DFT results

## Co3U2Si [P6_3/mmc]
PBEsol results
lattice constant a: 5.037 Å
lattice constant c: 7.436 Å
lab value: a = 5.139, c = 7.585 Å (MgZn2 type)